We ran RPBE ΔSCF on r²SCAN+rVV10 geometries on a surface Ti atom (bonded to 5 N, and to O of the adsorbate; 0.1 Å below the adsorbate-free surface's top heavy atom) beside intact adsorbed H2O on bare TiN (100) substrate (adsorbed at a surface density of 0.86 × 10¹⁴ per cm²) (remark: its lab check passed, but had no case like this) and found that its XPS chemical shift of Ti 2p3/2 from the substrate component is 0.11 eV.
We ran PBEsol ΔSCF on r²SCAN+rVV10 geometries on a surface Ti atom (bonded to 8 Si, and to O of the adsorbate; 0.2 Å above the adsorbate-free surface's top heavy atom) beside intact adsorbed OH on pristine (001) facet of C54-type TiSi2 (adsorbed at a surface density of 0.64 × 10¹⁴ per cm²) (remark: its lab check passed, but had no case like this; the thin slab distorts; the surface is metastable, as it has a lower form) and found that its XPS chemical shift of Ti 2p3/2 from the substrate component is 1.04 eV.
When a surface Ti atom (bonded to 5 O; 1.7 Å below the surface's top heavy atom; one of 9 alike) of surface-hydroxylated anatase TiO2(001) (4.7 OH_t/nm²) is calculated with PBEsol ΔSCF on r²SCAN+rVV10 geometries (remark: the real surface's full reconstruction is left out; less sure for a transition metal in a compound), the XPS chemical shift of Ti 2p3/2 from the substrate component is -0.24 eV.